First-principles data

When the band of the Si-O stretch of O bonded to Si and Y (the higher in wavenumber of 2 such; one mode per cell) at the reacting site before the step Y-O-H* + HfCl4 → Y-O-HfCl3* + HCl (earlier: YCp3 binds at O-H and loses Cp as CpH, then H2O replaces the grafted group's Cp with OH, releasing CpH (twice)) on (101) surface of α-cristobalite SiO2 with 4.9 Q³ silanols/nm² (lateral cell size 1.6 nm²) is calculated with r²SCAN+rVV10 (remark: such values missed their lab check in r2SCAN+rVV10; one OH had gained or lost an atom beforehand, which the equation doesn't show; noisy force constants), the harmonic wavenumber is 1090 cm-1 and the harmonic wavenumber with D in place of H is 1087 cm-1.
When the reaction Ga(C2H5)3* → Ga vacancy + Ga(C2H5)3(g) at a top Ga atom (originally bonded to 6 F) on GaF3 (01-12) facet at its site of sixfold coordination (lateral cell area of 2.01 nm²) is calculated with r²SCAN+rVV10 (remark: not checked against measurements; a state may be metastable), the desorption energy of the etch product is 3.03 eV.
We ran HSE06 hybrid DFT on the F_{O} defect in ZrSiO4 in I4_1/amd (overall spin moment 0 μB when the defect charge is +1, 1 μB when it is 0) (remark: one charge is never the lowest (negative U)) and found that its mass-weighted displacement ΔQ between the charge states (+1/0) is 1.71 amu^½ Å and its largest displacement of an atom between the charge states (+1/0) is 0.22 Å.
When a regular Si-N bond near the nitridated SiO2/4H-SiC interface on either polar face of 4H-SiC (0.3 Å into the amorphous SiO2 from interface 1, the Si face, (0001), of 4H-SiC against nitrided SiO2, total charge 0, reaction: Si-N + NH3 → Si-NH2 + H-N) is calculated with r²SCAN+rVV10 + transition-state theory with a kT/h prefactor (remark: one path at one site in one model; more than one step, with one saddle converged; not checked against measurements), the log10 of the zero-point-corrected forward rate per second (at 125 °C) is -24.5, the log10 of the zero-point-corrected forward rate per second (at 400 °C) is -9.0, the log10 of the zero-point-corrected reverse rate per second (at 125 °C) is 2.4 and the log10 of the zero-point-corrected reverse rate per second (at 400 °C) is 6.9.
We ran r²SCAN with semicore states on an In atom (bonded to 4 O at 2.04 to 2.17 Å) in amorphous indium gallium zinc oxide with an atomic ratio of In:Ga:Zn = 2:3:1 (pristine, quenched model 3) (remark: such values missed their lab check, which had only other elements; a learned potential made the glass) and found that its quadrupole coupling C_Q of ¹¹⁵In is -405 MHz.
We ran HSE06 hybrid DFT on vanadium incorporated on the Mg sublattice in B1 MgO (charge +2, spin 1/2, about D4h symmetry, nucleus: O with 1 V at 1.90 Å and 5 Mg at 2.16 to 2.37 Å, 1.9 Å from the atom with the most spin, mean of 2 alike) and found that its net p spin on the atom (in its PAW sphere) is -0.024 electrons.
We ran rev-vdW-DF2 on the band of the antisymmetric Hf-Cl stretch of Cl bonded to Hf (mixed with the antisymmetric In-O stretch of OH bonded to three In; the lower in wavenumber of 2 such; one mode per cell) at the reacting site after the step O-H* + HfCl4 → O-HfCl3* + HCl on hydroxyl-bearing (111) face of In2O3 (bixbyite structure) with 3.4 OH per nm² in bridging sites (lateral cell size 1.8 nm²) (remark: such values missed their lab check in r2SCAN+rVV10; noisy force constants; the product may have lower forms; less sure, as it couples to atoms that were held) and found that its harmonic wavenumber is 292 cm-1.
We ran r2SCAN meta-GGA on ZnO in P63mc (wurtzite structure, under a constant hydrostatic pressure of 4 GPa, in tension along [2-1-10], other stresses relaxed, stress and strain counted from the hydrostatic state) and found that its strain enthalpy (at 1% tensile strain) is 0.4 meV/atom, its strain enthalpy (at 2.5% tensile strain) is 2.5 meV/atom, its strain enthalpy (at 5% tensile strain) is 9.5 meV/atom, its strain enthalpy (at 7.5% tensile strain) is 20.6 meV/atom, its strain enthalpy (at 10% tensile strain) is 35.3 meV/atom and its strain enthalpy (at 12.5% tensile strain) is 52.8 meV/atom.
When O3_ad on the iridium (211) facet already bearing Cp ligands at a surface density of 1.6 nm⁻² (simulation cell of 1.82 nm² in the surface plane) is calculated with RPBE//rev-vdW-DF2 (remark: the same calculation in rev-vdW-DF2 missed its lab check on clean surfaces; includes a transfer of charge that depends on the cell, and is probably overstated; an adsorbed state may be short-lived; only a state on top of the layer, and a chemisorbed one may have been missed; it may split as it lands), the adsorption energy (negative if bound) is -0.44 eV.
When a free-standing (100) film of 6 cation layers cut from polar orthorhombic (Pca21) Hf0.5Zr0.5O2 (polar axis c, Hf and Zr in alternate planes, 1×2 cell, bare, doped with 1 Ta for Hf and 1 N for O per 51 Å² cell, dopants in the middle layers) is calculated with one-shot HSE06 on r²SCAN+rVV10 orbitals and geometries (remark: not checked against measurements; the doped film is only metastable; the k-mesh can miss a band edge), the ionisation energy (face with the higher vacuum level before doping) is 8.26 eV, the ionisation energy (face with the lower vacuum level before doping) is 8.16 eV, the electron affinity (face with the higher vacuum level before doping) is 3.15 eV, the electron affinity (face with the lower vacuum level before doping) is 3.06 eV and the computed band gap (counting any surface states) is 5.10 eV.
We ran r²SCAN+rVV10 on a shorted Zn0.67Mg0.33O thin-film capacitor (wurtzite structure, (0001) orientation) with WN(0001) electrodes terminated by tungsten (8 cation planes thick, ordered alloy with zigzag chains of the rarer cation, NiAs-type WN strained to fit the film, single domain) (remark: not checked against measurements; an interface reacted; carriers spilled into the film in r2SCAN+rVV10, so barriers and fields reflect a pinned band edge, not the interface) and found that its out-of-plane electric field in the film (negative if it opposes the polarization) is -0.6 MV/cm.
We ran PBEsol ΔSCF on HSE06 geometries on a Ge atom (bonded to 1 H at 1.62 Å and 3 Ge at 2.44 Å; bonded to the added H; 3.9 Å into the Ge from the interface) at interstitial H (charge -1; 5.0 Å into the Ge from the interface) in a stack of GeO2 on Ge(001) (remark: atoms' shifts narrowly missed their lab check; one small model of the interface) and found that its core-level Ge 2p binding-energy shift (relative to the mean line inside the Ge without the defect) is -0.40 eV, its initial-state part of the Ge 2p shift (relative to the mean line inside the Ge without the defect) is -0.46 eV and its final-state (screening) part of the Ge 2p shift (relative to the mean line inside the Ge without the defect) is 0.06 eV.
We ran r²SCAN ΔSCF on r²SCAN+rVV10 geometries on a surface Ge atom (bonded to 3 Ge, and to N of the adsorbate; 0.6 Å below the adsorbate-free surface's top heavy atom; one of 2 alike) beside intact adsorbed Zr(NMe2)4 on bare Ge(100), with buckled dimers (p(2×2)) (coverage 0.78 per nm²) (remark: its lab check passed, but had no case like this; a 3p hole stands in for the 3d one) and found that its core-level Ge 3d5/2 binding energy (from the vacuum level of the adsorbate-free surface, calibrated to one measured line) is 34.02 eV, its core-level Ge 3d5/2 binding-energy shift (relative to the substrate's own line) is 0.22 eV, its initial-state part of the Ge 3d5/2 shift (relative to the substrate's own line) is 0.07 eV and its final-state (screening) part of the Ge 3d5/2 shift (relative to the substrate's own line) is 0.15 eV.
We ran r²SCAN-D4//ωB97X-D3(BJ) on the gas-phase oxidative addition WCp2 + GeH4 → WH(GeH3)Cp2 (remark: the same calculation in ωB97M-V missed its lab check on activation energies; strong spin-orbit coupling is left out) and found that its activation enthalpy at 298 K (from separated reactants, triplet path) is 36.1 kJ/mol.
We ran DD-PBE0 on HSE06 geometries on the Pt_{Ga} defect in zinc-blende GaP in F-43m (charge -2, spin 1/2, about Cs symmetry, nucleus: P with 4 Ga at 2.35 to 2.38 Å, 5.88 Å from the atom with the most spin) (remark: the isotropic part lacks core polarization) and found that its isotropic ³¹P hyperfine coupling a is 38.0 MHz and its axial ³¹P hyperfine coupling b (A∥ = a + 2b) is 4.16 MHz.
We ran DD-r²SCAN on the Hf_{Al}–O_{i} pair in alpha-Al2O3 in R-3c (lowest-energy configuration for each charge state) (remark: not checked against measurements) and found that its lowest principal value of the elastic dipole (positive if it expands the crystal) (charge +1, Fermi level at the valence band top) is 19.7 eV, its middle principal value of the elastic dipole (positive if it expands the crystal) (charge +1, Fermi level at the valence band top) is 29.9 eV and its highest principal value of the elastic dipole (positive if it expands the crystal) (charge +1, Fermi level at the valence band top) is 48.6 eV.
When the gas-phase proton-transfer reaction MoO(OH)Cl3 + H2O → MoO(OH)2Cl2 + HCl is calculated with transition-state theory with Eckart tunneling on r²SCAN-D4//ωB97X-D3(BJ) (remark: the same calculation in ωB97M-V missed its lab check on rates), the log10 of the rate constant in cm³ molecule⁻¹ s⁻¹ (100 °C, high-pressure limit) is -13.0, the log10 of the rate constant in cm³ molecule⁻¹ s⁻¹ (200 °C, high-pressure limit) is -13.3, the log10 of the rate constant in cm³ molecule⁻¹ s⁻¹ (300 °C, high-pressure limit) is -13.4 and the log10 of the rate constant in cm³ molecule⁻¹ s⁻¹ (400 °C, high-pressure limit) is -13.4.
When the reaction SiF3CH3* → CH3* + SiF3* on Mo/Si-terminated tetragonal MoSi2(110) is calculated with harmonic transition-state theory on r²SCAN+rVV10//rev-vdW-DF2 (remark: the same calculation in rev-vdW-DF2 missed its lab check on barriers; DFT didn't follow the whole path), the log10 of the forward rate constant in s⁻¹ (200 °C) is 1.9, the log10 of the forward rate constant in s⁻¹ (300 °C) is 3.5, the log10 of the forward rate constant in s⁻¹ (400 °C) is 4.6, the log10 of the backward rate constant in s⁻¹ (300 °C, per site at unit coverages) is 3.4 and the log10 of the reaction probability per collision from the gas (300 °C) is -8.2.
When adsorbed N2H4 on clean GaN(10-10) (molecular adsorption, coverage 1.01 nm⁻²) is calculated with r²SCAN+rVV10, the shortest bond from adsorbate N to surface Ga is 2.18 Å, the shortest hydrogen bond (N-H···N, from the adsorbate's H to the acceptor) is 1.91 Å, the largest change in N-H bond length on adsorption is 0.042 Å and the largest change in N-N bond length on adsorption is 0.039 Å.
When aqueous HF2⁻ cleavage of the Si-As bond of the SiF3-AsH2 cluster, a model of arsenic-doped silicon (explicit solvation by 3 further H2O, 1 mol dm⁻³ etchant, by an associative mechanism) is calculated with PBE0-D3(BJ)/SMD//B3LYP-D4 (remark: this method missed its lab check; rough, as its top isn't a saddle), the Gibbs energy barrier at 25 °C (largest rise from the reactants or any minimum reached first) is 34.4 kJ/mol and the log10 of the Eyring rate per bond in s⁻¹ (25 °C, 1 mol/L of etchant) is 6.8.
We ran PBEsol on r²SCAN geometries on the Ge_{Ta} defect in Ta2C in P-3m1 (rich limits from the elemental reference phases or the onset of spontaneous vacancy formation, neglecting secondary compound phases) (remark: not checked against measurements) and found that its solution energy (Ta-rich, Ge from bulk Ge) is 3.18 eV and its solution energy (C-rich, Ge from bulk Ge) is 2.18 eV.
We ran r2SCAN meta-GGA on an O atom (bonded to 2 Ga and 1 Zn; 3.89 Å from the defect) at an O vacancy (charge +2; the missing O was bonded to 2 Ga and 1 Zn; nearest metals Zn at 2.0 Å, Ga at 2.4 Å, Ga at 3.0 Å, Zn at 3.5 Å and In at 3.6 Å) in amorphous In-Ga-Zn oxide (In:Ga:Zn = 1:4:1) (remark: such values missed their lab check; a learned potential made the glass) and found that its quadrupole coupling C_Q of ¹⁷O is 5.76 MHz and its field-gradient asymmetry η is 0.50.
We ran r²SCAN ΔSCF on r²SCAN+rVV10 geometries on a surface Hf atom (bonded to 5 O, and to O of the adsorbate; 1.8 Å below the adsorbate-free surface's top heavy atom) beside reacted acetylacetone (enol) (split into C5H7O2 (on Hf) and H (on O)) on bare a-HfO2 surface (adsorption density 0.84 nm⁻²) (remark: its lab check passed, but had no case like this; one small patch, and a learned potential made the glass; its calibration, in a metal, may not carry over; other products may be lower; less sure for a transition metal in a compound) and found that its core-level Hf 4f7/2 binding energy (from the vacuum level of the adsorbate-free surface, calibrated to one measured line) is 22.09 eV.
When the reaction Ru(cod)(CO)3* → Ru(cod)(CO)2* + CO* on Ru(0001) precovered with 10.1 H per nm² (1.59 nm² cell, cod: 1,5-cyclooctadiene) is calculated with rev-vdW-DF2 (remark: the search may have missed a lower arrangement of the layer), the Ru-O distance in the transition state (breaking bond) is 2.94 Å, the magnitude of the transition state's imaginary frequency (rigid slab) is 32 cm-1, the net Bader charge on the adsorbate in the transition state is -1.02 e and the zero-point correction to the forward barrier is -0.01 eV.